Simulation summary

Compound & Case & Method & Remark & C 1s core-level shift relative to C bonded to O and 2 C in gas-phase Hacac (heavy-atom neighbors at 1.25, 1.43 and 1.50 Å) [eV] \\
\hline
dried amorphous SiO2, with strained, exposed Si and 1.4 free OH per nm² & C atom (bonded to O and 2 C; one of 2 alike) of intact adsorbed acetylacetone (enol), coverage 0.69 per nm² & HSE06 ΔSCF on r2SCAN+rVV10 geometries & not checked against measurements; one small patch, and a learned potential made the glass; the surface is metastable, as it has a lower form; at best metastable, as a reacted form is lower; less sure, as electrons probably drifted into a level that the hole pulls down & 0.96 \\